Simulation summary

According to r2SCAN, CuInZrSe3 (Cmcm) has a mean onsite force constant of the copper atoms of 72 N/m, a mean onsite force constant of the indium atoms of 15 N/m, a mean onsite force constant of the zirconium atoms of 116 N/m and a mean onsite force constant of the selenium atoms of 104 N/m. According to r2SCAN, Zr3Cu (No. 123) (300 K) has a wavenumber below which vibrational modes carry 50% of the heat current of 78 cm⁻¹ and a wavenumber below which vibrational modes carry 90% of the heat current of 157 cm⁻¹.